Crystal  Space group  Functional  Density of states at the Fermi level [per eV per atom]
GaZnCa  Pnma, #62  DFT (r2SCAN)  0.45
AgRhBa4  C2/c, #15  DFT (r2SCAN)  0.30
GaCoRh2  P4/mmm, #123  DFT (r2SCAN)  0.53
Mg2Pd3Au  Cmmm  DFT (r2SCAN)  0.24
Sr2Ag3ZnAl4  P-4m2  DFT (r2SCAN)  0.43
Zr4SnC2P  P-6m2  DFT (r2SCAN)  0.26
Cu4Ni2Sc  I4/mmm, #139  DFT (r2SCAN)  0.49
Al4Cr2Hf  I4/mmm, #139  DFT (r2SCAN)  0.16
MnAgK2Br6  P2_1/c, #14  r²SCAN+U+rVV10  0.17
Ga3PdSc4  Pmm2, #25  DFT (r2SCAN)  0.60
La2AuGe3  C2/m  DFT (r2SCAN)  0.49
Zr4IrAg  P4/mmm  DFT (r2SCAN)  0.62
NbZrSe4  C2/m, #12  r²SCAN+rVV10  0.40
ZrSc2YO  P4/mmm, #123  DFT (r2SCAN)  0.80
ZnAg2Sr3Ba3  Amm2, #38  DFT (r2SCAN)  0.83
V7C3  Pnma  DFT (r2SCAN)  0.60